First-principles data

With r2SCAN+rVV10, we obtain for GeSe [I4/m] a formation energy of -0.11 eV/atom. In the lab, GeSe (Pnma) shows a formation enthalpy of -50.3 kJ/mol (298.15 K). With DFT (r2SCAN), we obtain for orthorhombic thallium copper manganese sulfide Tl₂CuMnS₄ [Fddd, #70] a formation energy of -0.50 eV/atom.